Computed values

At the r2SCAN level, ScHf4Ti4N11 (#12) shows a theoretical VBM–CBM gap of 0.00 eV.

According to r2SCAN, Fe7N2 (#20) has a K_0 of 162 GPa.

At the r2SCAN level, Ti3MoAl2 (P-3m1) shows a K_0 of 146 GPa.

According to r2SCAN, Pb3Ir4O14 (#166) has a K_0 of 164 GPa.

At the r2SCAN+rVV10 level, Sr3Ni4 (#157) (remark: the magnetic order is undecided) shows a maximum local moment m_max of 0.46 μB, a net magnetization of 0.05 T, a magnitude of the spin polarisation of the Fermi-level density of states of 34 % and an E(lowest non-FM order) − E(FM) of 1 meV per magnetic atom.

At the r2SCAN level, the Y2ThNi2 (112) surface (#71) (spin-restricted) shows a vacuum work function of 3.27 eV.

According to r2SCAN, the Ni3Pt6InSn2Sb6 (001) surface (#63) has a H adsorption energy (r2SCAN) of 0.08 eV, a S adsorption energy (r2SCAN) of 0.10 eV and a r2SCAN adsorption energy of H relative to that of S of -0.02 eV.

According to HSE06 with spin-orbit coupling, sulvanite Cu3NbS4 (#215) has a CBM k-linear spin-splitting strength (HSE06+SOC) of 0.07 eV Å, a Rashba character of the spin texture around the conduction band minimum in HSE06 of 0.00 %, a uniaxial spin fraction at the CB edge (HSE06) of 50 %, an overall weight of one spin axis in the CB-edge spin texture with the HSE06 hybrid functional of 33 %, a valence-band-edge valley splitting calculated with HSE06 of 0.000 meV and a direct–fundamental bandgap difference ΔE_g in HSE06 with SOC of 0.54 eV.

According to r2SCAN, Fe4Ni5Al10 (#166) has a ρ of 5.66 g/cm³, an energy above the lowest-energy combination of other phases of 47 meV per atom, a cohesive energy per atom of 4.55 eV/atom and an electronic density of states at the Fermi level N(E_F) of 0.31 per eV per atom.

At the r2SCAN level, CsPt4Al4 (#97) shows a ρ of 9.44 g/cm³, an energy above the lowest-energy combination of other phases of 246 meV per atom, a cohesive energy per atom of 4.94 eV/atom and an electronic density of states at the Fermi level N(E_F) of 0.44 per eV per atom.

At the r2SCAN+rVV10 level, the Ac2AgS (111) surface (#63) shows a surface energy per unit area of 0.83 J/m2.

According to r2SCAN+rVV10, LaC9 (P-62m) has a modulus of elasticity in shear of 96 GPa and an E of 236 GPa.